* Si-C oxidation in Si(OH)F₂-CH₂SiH₃ (SiC or SiCO cluster model) by H₂SO₅, aqueous, 1 mol dm⁻³ preassociated etchant, 3 further water molecules treated explicitly, oxidation in more than one elementary step: LC-ωPBE-D3(BJ)/SMD//B3LYP-D4 (remark: this method missed its lab check) free energy of the pre-reaction complex with respect to the isolated reactants at 25 °C 21.0 kJ/mol, Gibbs energy of the addition intermediate at 25 °C measured from the isolated reactants 65.0 kJ/mol, ΔG‡_TS2 vs. infinitely separated reactants, C-O formation, Si-C and O-O scission, H transfer, 25 °C 151.8 kJ/mol, G_rel of the product complex (25 °C, reference: infinitely separated reactants) -304.0 kJ/mol
* fluorinated m-ZrO₂(1̄11) with 18.0 F/nm², reaction Zr* + 4 F* + 4 Ga(NMe2)3(g) → Zr vacancy + Zr(NMe2)4(g) + 4 GaF(NMe2)2(g) at a top Zr atom (originally bonded to 6 F; already out on the surface, 6.4 Å from its lattice site), reconstructed surface, 1.33 nm² cell: RPBE//r2SCAN+rVV10 (remark: r2SCAN+rVV10 missed its lab check on which materials etch; the surface has many rebuilt forms, and lower ones may exist; the surface is metastable, as it has a lower form) ΔE_rxn per atom removed (overall reaction) 2.59 eV
* amorphous In-Ga-Zn oxide (In:Ga:Zn = 2:1:3), 24 In atoms, defect-free, quenched sample 6: DFT-r2SCAN (remark: not checked against measurements; a learned potential made the glass) mean initial-state In 1s BE shift of the 7 atoms with 5 O nearest neighbors (vs. the overall In mean) 0.15 eV, mean initial-state In 1s BE shift of the 16 atoms with 6 O nearest neighbors (vs. the overall In mean) -0.10 eV
* gas-phase dissociation IrCp(PH3) → Ir(PH3) + Cp: CCSD(T)//ωB97X-D3(BJ) (remark: not checked against measurements) 0 K bond dissociation energy 3.26 eV
* SiH₂I on the Si-terminated tetragonal MoSi₂(112) surface at an initial Br coverage of 6.5 atoms/nm², surface cell area 1.24 nm²: rev-vdW-DF2 (remark: the surface itself rearranges; the layer has a lower arrangement that the search missed) net Bader charge of the adsorbate 0.10 e, ΔΦ (after minus before adsorption) -0.21 eV, highest adsorbate normal-mode frequency (harmonic approximation) 2222 1/cm
* amorphous In-Ga oxide (In:Ga = 2:1), O atom (bonded to 3 In and 1 Ga; 2.30 Å from the defect) at an O vacancy (charge 0; the missing O was bonded to 2 In and 1 Ga; nearest metals In at 1.7 Å, In at 1.9 Å, Ga at 2.0 Å, In at 3.6 Å and In at 3.8 Å): LAK on r2SCAN geometries (remark: such values missed their lab check; a learned potential made the glass) ¹⁷O NMR quadrupolar coupling parameter C_Q -2.66 MHz
* amorphous SiO₂ with 4.1 OH/nm², band of the antisymmetric Si-O stretch of O bonded to two Si (one mode per cell) at the reacting site before the step O-H* + O-SiMe2(NMe2)* → (O)2SiMe2* + HNMe2 (earlier: SiMe2(NMe2)2 binds at O-H and loses NMe2 as HNMe2), cell area 1.5 nm²: rev-vdW-DF2 (remark: not checked against measurements; one small patch, and a learned potential made the glass) surface-normal component of the infrared intensity per cell 240 km/mol
* the reaction Mo((CH3)3CN)2Cl2* → Mo((CH3)3CN)Cl2* + (CH3)3CN* on Mo(110) precovered with 14.3 Zn per nm², 1.75 nm² cell: harmonic transition-state theory on rev-vdW-DF2 (remark: this method missed its lab check on clean surfaces' barriers; an adsorbed state may be short-lived; the barrier may be far too high, as the top wasn't joined to the reactant; no saddle, as the path falls straight to the products; may be too fast, as any rise to the separated fragments isn't counted) log10(kf/s⁻¹) at 200 °C 0.1, log10(kf/s⁻¹) at 300 °C 2.2, log10(kf/s⁻¹) at 400 °C 3.7